Calculated properties

Formula	Case	Method	Remark	Result
gaseous ZnMe2(SMe2)	name: (dimethyl sulfide)dimethylzinc	B2GP-PLYP-D3(BJ)//ωB97X-D3(BJ)	not checked against measurements; an electronic state is unsure	vertical ionization energy 8.65 eV
gaseous CoI(CO)3	name: tricarbonyliodocobalt	r2SCAN-D4//ωB97X-D3(BJ)	not checked against measurements; a ground state's spin is unsure	vertical ionization energy 8.50 eV; adiabatic ionization energy 8.47 eV; adiabatic electron affinity 2.60 eV
gaseous GeO(OH)	name: hydroxooxogermanium	PBE0-D3(BJ)//ωB97X-D3(BJ)	not checked against measurements	vertical ionization energy 10.50 eV; adiabatic ionization energy 9.42 eV; vertical electron affinity 2.60 eV; adiabatic electron affinity 2.81 eV; anion vertical detachment energy 2.96 eV
gaseous ZnCl2(NHMe2)	name: dichloro(dimethylamine)zinc	ωB97M-V//ωB97X-D3(BJ)	not checked against measurements	vertical ionization energy 10.33 eV; adiabatic ionization energy (the cation is in loosely held pieces) 8.88 eV; adiabatic electron affinity 0.43 eV; anion vertical detachment energy 1.73 eV
gaseous ZnEt(SMe)	name: ethyl(methanethiolato)zinc	B2GP-PLYP-D3(BJ)//ωB97X-D3(BJ)	not checked against measurements	vertical ionization energy 8.59 eV; adiabatic ionization energy 8.40 eV; adiabatic electron affinity -0.02 eV; anion vertical detachment energy 0.92 eV
gaseous SbF2Br	name: bromodifluoroantimony	PBE0-D3(BJ)//ωB97X-D3(BJ)	not checked against measurements	vertical ionization energy 10.91 eV; adiabatic ionization energy 10.63 eV; vertical electron affinity 0.36 eV; adiabatic electron affinity 1.57 eV; anion vertical detachment energy 3.30 eV
gaseous SnH2(OH)2	name: dihydridodihydroxotin	CCSD(T)//ωB97X-D3(BJ)	not checked against measurements	vertical ionization energy 11.21 eV; adiabatic ionization energy 10.33 eV; adiabatic electron affinity 0.16 eV; anion vertical detachment energy 1.62 eV
gaseous GaMe2(NSi2H6)	name: (disilylamido)dimethylgallium	B2GP-PLYP-D3(BJ)//ωB97X-D3(BJ)	-	vertical ionization energy 9.38 eV
gaseous SbMe2(NHMe)	name: dimethyl(methylamido)antimony	CCSD(T)//ωB97X-D3(BJ)	not checked against measurements	vertical ionization energy 8.47 eV; adiabatic ionization energy 7.64 eV
gaseous SbH2(vinyl)	name: dihydrido(vinyl)antimony	CCSD(T)//ωB97X-D3(BJ)	not checked against measurements	vertical ionization energy 9.29 eV; adiabatic ionization energy (the cation is rearranged) 7.57 eV
gaseous InBr3(OMe2)	name: tribromo(dimethyl ether)indium	ωB97M-V//ωB97X-D3(BJ)	not checked against measurements	vertical ionization energy 10.23 eV; adiabatic ionization energy 9.41 eV; vertical electron affinity 0.36 eV; adiabatic electron affinity (the anion is in loosely held pieces) 1.66 eV; anion vertical detachment energy (the anion is in loosely held pieces) 3.52 eV
gaseous Mo(C4H6)(CO)3	name: (butadiene)tricarbonylmolybdenum	ωB97M-V//ωB97X-D3(BJ)	not checked against measurements	vertical ionization energy 7.54 eV; adiabatic ionization energy 7.18 eV; vertical electron affinity 1.27 eV; adiabatic electron affinity 1.59 eV; anion vertical detachment energy 1.90 eV
gaseous Hf(OMe)3(SMe)	name: (methanethiolato)trimethoxohafnium	ωB97M-V//ωB97X-D3(BJ)	not checked against measurements	vertical ionization energy 8.46 eV; adiabatic ionization energy 8.01 eV
gaseous VF5	name: vanadium pentafluoride	ωB97M-V//ωB97X-D3(BJ)	not checked against measurements; probably too low, as the hole spreads too widely	vertical ionization energy 14.94 eV
gaseous Ti(NEt2)	name: (diethylamido)titanium	ωB97M-V//ωB97X-D3(BJ)	not checked against measurements; a ground state's spin is unsure; not a one-electron transition, so may not be a spectrum's first strong band	vertical ionization energy 5.63 eV
gaseous TiCpMe	name: (cyclopentadienyl)(methyl)titanium	B2GP-PLYP-D3(BJ)//ωB97X-D3(BJ)	not checked against measurements	vertical ionization energy 6.29 eV; adiabatic ionization energy 6.20 eV
gaseous BH2(SiMe3)	name: (trimethylsilyl)borane	r2SCAN-D4//ωB97X-D3(BJ)	not checked against measurements	vertical ionization energy 9.35 eV; adiabatic ionization energy (the cation is rearranged) 7.94 eV; vertical electron affinity 0.60 eV; adiabatic electron affinity 0.88 eV; anion vertical detachment energy 1.01 eV
gaseous GeCl2(OtBu)	name: (tert-butoxo)dichlorogermanium	r2SCAN-D4//ωB97X-D3(BJ)	not checked against measurements	vertical ionization energy 8.73 eV; vertical electron affinity 2.25 eV; adiabatic electron affinity 3.27 eV; anion vertical detachment energy 4.04 eV
gaseous HfH(NMe2)2	name: bis(dimethylamido)hydridohafnium	PBE0-D3(BJ)//ωB97X-D3(BJ)	not checked against measurements	vertical ionization energy 5.91 eV; adiabatic ionization energy 5.72 eV; adiabatic electron affinity -0.02 eV; anion vertical detachment energy 0.19 eV
gaseous Zr(NEt2)4	name: tetrakis(diethylamido)zirconium	PBE0-D3(BJ)//ωB97X-D3(BJ)	not checked against measurements	vertical ionization energy 6.70 eV; adiabatic ionization energy 6.46 eV
gaseous In(SiH3)	name: (silyl)indium	ωB97M-V//ωB97X-D3(BJ)	not checked against measurements	vertical ionization energy 7.46 eV; adiabatic ionization energy 7.17 eV; vertical electron affinity 0.64 eV; adiabatic electron affinity 0.71 eV; anion vertical detachment energy 0.74 eV
gaseous Si(CF3)2	name: bis(trifluoromethyl)silicon	CCSD(T)//ωB97X-D3(BJ)	not checked against measurements	vertical ionization energy 10.64 eV; adiabatic ionization energy (the cation is rearranged) 7.96 eV; vertical electron affinity 2.06 eV; anion vertical detachment energy 2.58 eV
gaseous SnCl(OMe)	name: chloro(methoxo)tin	PBE0-D3(BJ)//ωB97X-D3(BJ)	not checked against measurements	vertical ionization energy 9.78 eV; adiabatic ionization energy 9.18 eV; vertical electron affinity 0.83 eV; adiabatic electron affinity 1.12 eV; anion vertical detachment energy 1.40 eV
gaseous POCl3	name: phosphoryl chloride	ωB97M-V//ωB97X-D3(BJ)	not checked against measurements	vertical ionization energy 11.75 eV; adiabatic ionization energy 11.00 eV; adiabatic electron affinity 1.63 eV; anion vertical detachment energy 3.53 eV
gaseous SnOCl	name: chlorooxotin	B2GP-PLYP-D3(BJ)//ωB97X-D3(BJ)	not checked against measurements	vertical ionization energy 10.29 eV; adiabatic ionization energy (the cation is rearranged) 8.66 eV; vertical electron affinity 3.03 eV; adiabatic electron affinity 3.41 eV; anion vertical detachment energy 3.81 eV
gaseous CoF3	name: cobalt trifluoride	r2SCAN-D4//ωB97X-D3(BJ)	not checked against measurements	vertical ionization energy 12.45 eV; vertical electron affinity 2.76 eV; adiabatic electron affinity 3.14 eV; anion vertical detachment energy 3.69 eV
gaseous SiH2F	name: fluorosilyl radical	ωB97M-V//ωB97X-D3(BJ)	not checked against measurements	vertical ionization energy 8.96 eV; vertical electron affinity 0.94 eV; anion vertical detachment energy 2.04 eV
gaseous Mg(NH2)(NEtMe)	name: amido(ethylmethylamido)magnesium	CCSD(T)//ωB97X-D3(BJ)	not checked against measurements	vertical ionization energy 7.49 eV; adiabatic ionization energy 7.23 eV; adiabatic electron affinity 0.28 eV; anion vertical detachment energy 0.88 eV
gaseous MoO2(NMe2)	name: (dimethylamido)dioxomolybdenum	PBE0-D3(BJ)//ωB97X-D3(BJ)	not checked against measurements	vertical ionization energy 8.31 eV; adiabatic ionization energy 7.97 eV; vertical electron affinity 1.24 eV; adiabatic electron affinity 1.40 eV; anion vertical detachment energy 1.44 eV
gaseous RuEt(CO)2	name: dicarbonyl(ethyl)ruthenium	B2GP-PLYP-D3(BJ)//ωB97X-D3(BJ)	not checked against measurements	vertical ionization energy 8.60 eV; adiabatic ionization energy 7.01 eV; vertical electron affinity 1.96 eV; adiabatic electron affinity 2.15 eV; anion vertical detachment energy 2.27 eV
gaseous BCl2(NCO)	name: dichloro(isocyanato)borane	PBE0-D3(BJ)//ωB97X-D3(BJ)	not checked against measurements	vertical ionization energy 11.18 eV; adiabatic ionization energy 11.02 eV; adiabatic electron affinity 0.64 eV; anion vertical detachment energy 1.78 eV
gaseous GeF3(OH)	name: trifluoro(hydroxy)germane	B2GP-PLYP-D3(BJ)//ωB97X-D3(BJ)	not checked against measurements	vertical ionization energy 13.67 eV; adiabatic ionization energy 12.60 eV; adiabatic electron affinity 1.01 eV; anion vertical detachment energy 3.34 eV